## bare RuAl(110), surface Ru atom (bonded to 6 Al and 4 Ru, and to 2 C of the adsorbate; 0.2 Å above the adsorbate-free surface's top heavy atom) beside reacted tricarbonyl(2,3-dimethylbutadiene)ruthenium (split into C8H10O2Ru (on Al and Ru) and CO (on Ru)), coverage 1.00 per nm²
PBEsol ΔSCF on r2SCAN+rVV10 geometries results
remark: its lab check passed, but had no case like this; its calibration, in a metal, may not carry over; other products may be lower
ruthenium 3d5/2 electron binding energy below the Fermi level after calibration against a single experimental peak: 279.35 eV

## O(2×2)/Ru(0001) surface with hcp-site O at 1/4 ML coverage, surface Ru atom (bonded to 2 H, O and 9 Ru; 1.1 Å below the adsorbate-free surface's top heavy atom) beside reacted SiH3(NMe2) (split into C2H7NSi (on Ru) and 2 × H (on Ru)), at a coverage of 0.99/nm²
RPBE ΔSCF on r2SCAN+rVV10 geometries results
remark: its lab check passed, but had no case like this; other products may be lower
ruthenium 3d5/2 electron binding energy below the Fermi level after calibration against a single experimental peak: 279.98 eV
Ru 3d5/2 core-level shift with respect to the substrate line: -0.02 eV

## α-cristobalite SiO2(101) with 4.9 Q³ silanols/nm², Ru atom (in a molecule with no bond to the surface; bonded to 10 C) of intact adsorbed (benzene)(1,3-cyclohexadiene)ruthenium, at a coverage of 0.61/nm²
HSE06 ΔSCF on r2SCAN+rVV10 geometries results
remark: its lab check passed, but had no case like this; its calibration, in a metal, may not carry over; less sure for a transition metal in a compound
Ru 3d5/2 binding energy (referenced to the vacuum level of the adsorbate-free surface, calibrated to one measured line): 285.42 eV